Calculated properties

Q: What does B3LYP-D4/C-PCM give for the second transition state in the aqueous cleavage of the Si-Si bond of SiF3-Si(GeH3)3 (a cluster model of SiGe) by OH⁻ (3 further explicit waters, etchant at 1 mol/L, associative path; at this point: Si-O forms)?
A: The length of the Si–Si bond to the leaving group is 2.389 angstrom, the imaginary frequency (absolute value) is 67 cm⁻¹, the internuclear distance of the nascent Si–O bond is 2.296 angstrom and the angle of the bond being formed to the leaving-group bond is 81 °.

Task: estimate the HSE06 on r2SCAN geometries result for a Zn atom (bonded to 4 O; 3.44 Å from the defect) at interstitial H (charge +1; as a hydroxyl; nearest metals Ga at 2.4 Å, Zn at 2.5 Å, Zn at 2.6 Å, Zn at 2.8 Å and Ga at 2.9 Å) in amorphous Ga-Zn mixed oxide with a molar Ga-to-Zn ratio of 1:2 (remark: such values missed their lab check; a learned potential made the glass; includes a lasting rearrangement of the glass).
Answer: ⁶⁷Zn quadrupole coupling constant (C_Q) 45.4 MHz